{"compound": "Na3ZnH5", "space_group": "I4/mcm", "method": "DFT-r2SCAN", "net moment [μB/atom]": 0.00}
{"compound": "Gd2ThSi6", "space_group": "P6/mmm", "method": "DFT-r2SCAN", "density [g/cm³]": 6.67, "energy above competing phases [meV/atom]": 37, "cohesive energy [eV/atom]": 5.25, "states at Fermi level [per eV per atom]": 0.57}
{"compound": "Ba2Sr2NiO5", "space_group": "R-3m", "method": "r²SCAN+U", "largest atomic moment [μB]": 1.70, "magnetisation [T]": 0.14, "lead of parallel spins over the best other order [meV per magnetic atom]": 0.0}
{"compound": "MnBrCl", "space_group": "Pmn21", "method": "r²SCAN+U", "largest altermagnetic splitting [eV]": 0.24, "mean altermagnetic splitting [eV]": 0.057, "lead of the best altermagnetic order over the best other [meV per magnetic atom]": 10.9}
{"compound": "BaIrSnF", "space_group": "P4/nmm", "method": "DFT-r2SCAN", "density [g/cm³]": 8.41, "energy above competing phases [meV/atom]": 31, "cohesive energy [eV/atom]": 5.17, "states at Fermi level [per eV per atom]": 0.13}
{"compound": "ThFeSi", "space_group": "I41md", "method": "DFT-r2SCAN", "spin polarisation of a current along its best direction [%]": 57, "largest altermagnetic splitting [eV]": 0.63, "mean altermagnetic splitting [eV]": 0.114, "lead of the best altermagnetic order over the best other [meV per magnetic atom]": 46.6}
{"compound": "CsRbPa2Se6", "space_group": "Fm-3m", "method": "DFT-r2SCAN", "net moment [μB/atom]": 0.00}
{"compound": "TlSe-type TlInTe2", "method": "DFT-PBEsol", "density [g/cm³]": 7.57}